Simulation summary

the gas-phase dissociation CoHCl → CoCl + H | B2GP-PLYP-D3(BJ)//ωB97X-D3(BJ) (remark: not checked against measurements; spin-contaminated; an electronic state is unsure) | bond dissociation energy at 0 K: 3.06 eV
gas-phase ion-pair formation e⁻ + AlBr3(NCMe) → AlBr2(NCMe)⁺ + Br⁻ + e⁻, NCMe: acetonitrile | B2GP-PLYP-D3(BJ)//ωB97X-D3(BJ) (remark: not checked against measurements) | thermochemical threshold energy at 0 K: 6.91 eV
hydroxylated anatase TiO2(001) surface (4.7 terminal OH/nm²), surface Ti atom (bonded to 5 O, and to N of the adsorbate; 1.5 Å below the adsorbate-free surface's top heavy atom) beside the adsorbed product of the step O-H* + O-Ti(NMe2)3* → (O)2Ti(NMe2)2* + HNMe2 (earlier: Ti(NMe2)4 binds at O-H and loses NMe2 as HNMe2), surface coverage 0.78 nm⁻² | r²SCAN+rVV10 (remark: the real surface's full reconstruction is left out; the product may have lower forms) | shortest bond length Ti-O: 1.91 Å | longest bond length Ti-O: 2.07 Å | bond length Ti-N (to the adsorbate): 2.15 Å
reaction in water of the OH⁻ anion with the silicon nitride model compound Si(NH2)2(OH)-N(SiH3)2 to break the Si–N bond, 3 additional explicit water molecules, 1 M etchant, associative pathway, not the lowest path found | DLPNO-CCSD(T)/CBS//B3LYP-D4 plus ωB97M-V/SMD solvation (remark: this method missed its lab check; ωB97M-V's Si-N barriers are far below those from measured etch rates) | Gibbs energy barrier at 25 °C (largest rise from the reactants or any minimum reached first): 68.4 kJ/mol
Au in Fm-3m, free-standing 0.24 nm thick (111) film, 1 atomic layer | PBEsol + non-self-consistent spin-orbit coupling on rescaled r²SCAN geometries | density of states at the Fermi level: 0.268 states/(eV atom)
amorphous mixed oxide of indium, gallium and zinc in the atomic proportions 5:1:6, Zn atom (bonded to 5 O; 3.76 Å from the defect) at an O vacancy (charge 0; the missing O was bonded to 1 In and 3 Zn; nearest metals In at 1.5 Å, Zn at 1.8 Å, Zn at 1.9 Å, Zn at 2.6 Å and Zn at 3.0 Å) | DFT-r2SCAN (remark: such values missed their lab check; a learned potential made the glass) | quadrupole coupling C_Q of ⁶⁷Zn: 9.6 MHz | field-gradient asymmetry η: 0.24
amorphous mixed oxide of indium, gallium and zinc in the atomic proportions 3:1:1, Zn atom (bonded to 4 O; 3.76 Å from the defect) at an O vacancy (charge +2; the missing O was bonded to 2 In and 1 Zn; nearest metals In at 2.6 Å, In at 2.6 Å, Zn at 2.9 Å, Ga at 3.1 Å and In at 3.5 Å) | LAK on r²SCAN geometries (remark: such values missed their lab check; a learned potential made the glass; includes a lasting rearrangement of the glass; the sign means little, as η is near 1) | quadrupole coupling C_Q of ⁶⁷Zn: -20.9 MHz
non-crystalline SiO2 with 4.1 surface OH groups per square nanometer, RuO4 adsorbed on a full inhibitor layer of HCOOH (bound by HCOOH + OH* → CHO2* + H2O; 4.1 per nm²), 1.45 nm² supercell | transition-state theory on ωB97M-V//r²SCAN+rVV10 (remark: not checked against measurements; one patch of a glass that a learned potential made; the slab has a lower form; with estimated vibrations) | Arrhenius activation energy of molecular desorption (250 °C): 0.57 eV | log10 of the rate constant of molecular desorption in s⁻¹ (150 °C): 8.6 | log10 of the rate constant of molecular desorption in s⁻¹ (250 °C): 9.9 | log10 of the rate constant of molecular desorption in s⁻¹ (350 °C): 10.8
Al(N(CH3)2)2Br adsorbed on Al-terminated Al3Ti(110) | rev-vdW-DF2 | zero-point energy change on adsorption: 0.05 eV | net Bader charge on the adsorbate: -1.06 e | work function change on adsorption (one adsorbate per 1.4 nm²): -0.32 eV | highest harmonic wavenumber of the adsorbate: 3013 cm-1
gaseous WBr2, name: tungsten dibromide | B2GP-PLYP-D3(BJ)//ωB97X-D3(BJ) (remark: not checked against measurements; a ground state's spin is unsure) | adiabatic electron affinity: 1.96 eV | anion vertical detachment energy: 2.17 eV
gas-phase reaction TaH5 + NH3 → TaH4(NH2) + H2 | PBE0-D3(BJ)//ωB97M-V (remark: not checked against measurements; the reactants first form a complex; the barrier from the reactants' complex may be much higher) | activation enthalpy at 298 K (one step, from separated reactants): -48.9 kJ/mol
tetragonal (P42/nmc) ZrO2 with Se on 1.56% of the anion sites, fully relaxed Zr32O63Se supercell | DFT-PBEsol (remark: not checked against measurements; the tetragonal cell is distorted, and is tetragonal only on average) | calculated band gap (counting any defect levels): 3.09 eV
amorphous mixed oxide of indium, gallium and zinc in the atomic proportions 2:1:1, Zn atom (neighbours O at 1.92, 1.93, 2.01 and 2.02 Å; nearest metal Zn at 2.83 Å; 2.23 Å from the defect) at interstitial H (charge +1; as a hydroxyl; nearest metals Zn at 2.2 Å, Ga at 2.4 Å, Zn at 2.4 Å, In at 2.6 Å and In at 2.8 Å) | r²SCAN ΔSCF (remark: not checked against measurements; a learned potential made the glass; without the cell's charged background, about 0.2 eV higher per unit of positive charge) | core-level Zn 2p binding-energy shift (relative to its element's mean in the defect-free film): 0.21 eV
bare molybdenum(110), reaction Mo(MeCp)(CO)2(NO) → Mo(MeCp)(CO)2* + NO* (Mo(MeCp)(CO)2(NO) = dicarbonyl(methylcyclopentadienyl)(nitrosyl)molybdenum), 1.12 nm² supercell | RPBE//r²SCAN+rVV10 (remark: r2SCAN+rVV10 missed its lab check on barriers) | transition-state energy (relative to the separated reactants): -1.97 eV
the reaction TaCp(CO)* → Ta(Cp)* + CO* on Al-terminated Al3Ta(110) | r²SCAN+rVV10//rev-vdW-DF2 (remark: this method puts whole depositions too far uphill) | reaction energy (each species adsorbed separately): 1.24 eV
amorphous InGaZnO4 generated with a cooling rate of 3 K/ps, O atom (neighbours Zn at 1.92 Å (which has 4 O), In at 2.06 Å (6 O), In at 2.16 Å (6 O); 2.36 Å from the defect) at interstitial H (charge 0; as H on metal; nearest metals Zn at 1.7 Å, Ga at 2.1 Å, Ga at 2.6 Å, In at 2.9 Å and In at 3.3 Å) | LAK on r²SCAN geometries (remark: a learned potential made the glass; the structure isn't a minimum in HSE06; this form is never the stable one in HSE06) | isotropic ¹⁷O hyperfine coupling: -53.0 MHz | principal ¹⁷O hyperfine value (smallest in size): -27.0 MHz | principal ¹⁷O hyperfine value (middle in size): -28.0 MHz | principal ¹⁷O hyperfine value (largest in size): -104 MHz
amorphous AlF3, ligand transfer F* + AlCl(CH3)2 → Cl* + AlF(CH3)2, which hands Cl to a top Al atom (originally bonded to 5 F), 1.39 nm² cell | RPBE//r²SCAN+rVV10 (remark: not checked against measurements; one site of one small amorphous model) | adsorption energy before reaction (negative if bound): -1.01 eV | reaction energy (from the separated reactants to the separated products): 0.12 eV | reaction energy (from the separated reactants to the adsorbed products, before desorption): -0.26 eV | desorption energy of the gaseous product: 0.38 eV
B in place of one Sc atom in the top plane of the Sc-terminated ScSi(010) surface, axes c < a < b, B relaxes off the site | rev-vdW-DF2 (remark: this method missed its lab check on pure metals; reference state: run without spin, though it may be magnetic) | segregation energy (from the like site 4.8 Å deep, negative if this site is favored): -0.65 eV
beta-silicon nitride, nitrogen interstitial, charge -1, on the N site with 3 Si at 1.73 to 1.74 Å, atom: N with 3 Si at 1.67 to 1.74 Å, 2.3 Å from the defect | HSE06 ΔSCF on r²SCAN geometries (remark: such values missed their lab check) | core-level N 1s binding-energy shift (relative to the same site in the perfect crystal): -1.05 eV | core-level N 1s binding-energy shift (relative to the mean over N's sites in the perfect crystal): -1.36 eV
amorphous In-Y oxide (In:Y = 5:1) | DFT-r2SCAN (remark: a learned potential made the glass; not checked against measurements) | share of Y atoms with coordination number 5: 3 % | share of Y atoms with coordination number 6: 28 % | share of Y atoms with coordination number 7: 53 % | share of Y atoms with coordination number 8: 15 %
the gas-phase reaction Rh(MeCp)(cod) → Rh(MeCp) + cod, cod: 1,5-cyclooctadiene | PBE0-D3(BJ) (remark: not checked against measurements) | bond dissociation enthalpy at 298 K: 358.8 kJ/mol | reaction entropy at 298 K and 1 bar: 225 J/(mol K)
gas-phase reaction SiH2F2 → SiHF2 + H | a collision-limit estimate on CCSD(T)//PBE0-D3(BJ) (remark: not checked against measurements) | log10 of an upper bound on the high-pressure rate constant in s⁻¹ (200 °C): -27.6 | log10 of an upper bound on the high-pressure rate constant in s⁻¹ (300 °C): -19.8 | log10 of an upper bound on the high-pressure rate constant in s⁻¹ (400 °C): -14.3
bare monoclinic ZrO2(-111), Cl atom (in Cl2HSi; bonded to Si, and to Zr of the surface; one of 2 alike) of reacted SiHCl3 (split into Cl2HSi (on O and Zr) and Cl (on Zr)), coverage 0.75 per nm² | HSE06 ΔSCF on r²SCAN+rVV10 geometries (remark: not checked against measurements; other products may be lower) | core-level Cl 2p3/2 binding-energy shift (relative to Cl bonded to Si in gaseous SiHCl3): -1.01 eV
germanium-I, selenium at a substitutional site, 0 charge state, lattice parameters fixed at experimental values | DFT-r2SCAN | Bader charge of Ge (mean over 4 atoms 2.6 Å from the defect's centre): 0.11 e | Bader charge of Ge (mean over 11 atoms 4.0 Å from the defect's centre): 0.00 e | Bader charge of Ge (one atom 4.7 Å from the defect's centre): 0.01 e
dimolybdenum nitride in I41/amd, #141, oxygen atoms randomly occupying nitrogen lattice sites, mean over directions with stationary atoms, defect-to-lattice-site ratio 3.1:100, or 9% of the nitrogen positions | r²SCAN + Kubo-Greenwood on PBEsol geometries (remark: not checked against measurements; the extrapolation to zero broadening is over 20% unsure; may be somewhat high, as the method gives the perfect crystal a resistivity too; the perfect host distorts too; even the perfect host changes shape in PBEsol, so it may not keep this structure) | residual resistivity: 20.8 μΩ cm | residual resistivity per defect concentration: 6.7 μΩ cm per % of sites
(210)-oriented scandium trialuminide surface in Pm-3m, #221, outer planes as cut: Al2/AlSc/Al2/AlSc at depths of 0.0/0.9/1.8/2.7 Å | RPBE//rev-vdW-DF2 (remark: not checked against measurements) | surface energy (at mid-range chemical potentials): 1.39 J/m²
a-Si2N2O surface with 1.7 NH2 nm⁻², 3.4 OH nm⁻² and 3.4 NH nm⁻², reaction N-H* + Hf(NMe2)4 → N-Hf(NMe2)3* + HNMe2 (Hf(NMe2)4 = tetrakis(dimethylamido)hafnium), 1.18 nm² slab cell, gas phase at 10 Pa | transition-state theory on ωB97M-V//r²SCAN+rVV10 (remark: r2SCAN+rVV10 missed its lab check on sticking probabilities; crowded by its periodic images; its edge-sharing tetrahedra may be unusually reactive; one patch of a glass that a learned potential made; the adsorbed molecule has a nearly broken bond; the saddle may be that of another motion; the slab has a lower form; with estimated vibrations) | log10 of the rate constant of the reaction from the adsorbed state in s⁻¹ (250 °C): 4.3
diamond cubic Si in Fd-3m, interstitial Ta, charge 0, spin 1/2, about C3v symmetry, nucleus: Si with 4 Si at 2.32 to 2.35 Å, 4.84 Å from the atom with the most spin | DD-PBE0 on HSE06 geometries (remark: sensitive to the k-mesh; the isotropic part lacks core polarization) | isotropic ²⁹Si hyperfine coupling a: -49.6 MHz | axial ²⁹Si hyperfine coupling b (A∥ = a + 2b): -4.47 MHz
Nb in Im-3m, Ti on Nb's site | DFT-r2SCAN | Bader charge of Ti: 0.93 e | magnetic moment of Ti: 0.0 μB | relaxation volume: -1.0 Å³ | shortest Ti-Nb distance: 2.87 Å
aluminum nitride in P63mc, #186, intrinsic I2 fault on the (0001) plane, εzz = +3% (z ∥ plane normal), enthalpy at the corresponding fixed σzz | HSE06 on r²SCAN geometries (remark: not checked against measurements) | fault energy: 163 mJ/m²
SiF3N(CH3)2(ads) on PtSi(011) (b < a < c setting) with outermost Si layer | detailed balance with unit sticking on rev-vdW-DF2 (remark: this method missed its lab check on binding energies) | log10 of the desorption rate constant in s⁻¹ (200 °C): 10.4 | log10 of the desorption rate constant in s⁻¹ (300 °C): 11.7 | log10 of the desorption rate constant in s⁻¹ (400 °C): 12.6
gaseous Rh(allyl)(CO)2⁻, doublet, anion of: (allyl)dicarbonylrhodium | ωB97X-D3(BJ) | lowest Hirshfeld spin population on one carbonyl ligand: 0.21 | highest Hirshfeld spin population on one carbonyl ligand: 0.28